Q: What does ωB97X-D3(BJ) give for gaseous TaF3I2?
A: The dipole moment is 1.14 D.